Within PBEsol+D3(BJ), the (100) surface of BaSeS3 [P21/m] (16.3 Å film) is found to have an E_vac − E_CBM of 3.7 eV.

The (110) facet of chalcopyrite AgGaSe2 (6.3 Å thick layer) was studied in SevenNet-0 (machine-learned potential), where its E_surf equals 0.3 J m-2.

As substituting for Te in Cd2SeTe [P3m1] (1 in 9) was studied in DFT-PBEsol, where its substitution energy E_sub equals 1.3 eV.

Within r2SCAN+rVV10, the (11-20) surface of La3YO6 [P3m1] (7.7 Å film) (remark: doubtful: it includes the strain energy of another functional's geometry) is found to have an E_surf of 1.3 J m-2.